{"formula": "a shorted capacitor of wurtzite Al0.75Sc0.25N (0001) between B-ended ZrB2(0001) electrodes", "case": "8 cation planes thick, ordered alloy with zigzag chains of the rarer cation, AlB2-type ZrB2 strained to fit the film, abrupt single-domain model, at the interface that the polarization points away from", "xc": "r2SCAN+rVV10", "remark": "not checked against measurements", "areal density of N(film)–B(electrode) contacts [per nm²]": 11.1, "d_min(N_film–B_electrode) [angstrom]": 1.57, "interatomic distance averaged over N(film)···B(electrode) contacts [angstrom]": 1.59, "areal density of Sc(film)–B(electrode) contacts [per nm²]": 16.7, "d_min(Sc_film–B_electrode) [angstrom]": 2.62, "interatomic distance averaged over Sc(film)···B(electrode) contacts [angstrom]": 2.78}
{"formula": "(0001)-oriented wurtzite-type AlN between B-terminated TiB2(0001) electrodes at zero bias", "case": "8 cation planes thick, AlB2-type TiB2 strained to fit the film, abrupt single-domain model, at the interface that the polarization points away from", "xc": "r2SCAN+rVV10", "remark": "not checked against measurements", "areal density of N(film)–B(electrode) contacts [per nm²]": 12.0, "d_min(N_film–B_electrode) [angstrom]": 1.60, "interatomic distance averaged over N(film)···B(electrode) contacts [angstrom]": 1.60}